DFT results

Crystal & Symmetry & System & Functional & Result \\
\hline
CoPtCu5 & R3m & +2.4% biaxial strain in the (0001) plane & TM & DOS within ~0.2 eV of E$_{F}$ 0.485 states/eV per atom; spin polarization near E$_{F}$ -28.78 %; largest atomic spin magnetic moment 1.773 μ_B \\
Ag$_{2}$SiS$_{3}$ & P2$_{1}$/c, #14 & +3% biaxial strain in the (001) plane & r2SCAN & atomic volume 22 Å3/atom \\
Y$_{2}$BiC$_{2}$ & I4/mmm, #139 & - & rMS-RPBEl & DOS within ~0.2 eV of E$_{F}$ 0.299 states/eV per atom \\
Ba$_{5}$SrLa$_{2}$Zn$_{8}$ & I4/mmm, #139 & - & r2SCAN & D$_{calc}$ 5.237 g cm⁻³; average nearest-neighbor distance ⟨d$_{NN}$⟩ 3.353 Å; lattice constant a 5.603 Å; c lattice constant 31.82 Å; mean first-shell distance at the Zn site 3.582 Å \\
Hf5WZn2 & I4/mmm & - & PET-OMAD-S (machine-learned potential) & frequency of the lowest Γ-point optical mode (negative values denote imaginary frequencies) 37.26 cm^-1 \\
SnSi$_{5}$C$_{6}$ & R3, #146 & -3% uniaxial strain along [0001] & LDA & hole effective mass m$_{h}$* harmonically averaged over directions 0.699 mₑ \\
Ba$_{2}$SrHf$_{3}$O$_{9}$ & P4/mmm, #123 & at 4.5 GPa & r2SCAN & volume change -2.381 % \\
Hf$_{2}$TiPd$_{2}$Ni$_{2}$P$_{4}$ & Pm, #6 & at 8 GPa & vdW-DF-C09 & DOS within ~0.4 eV of E$_{F}$ 0.316 states/eV per atom \\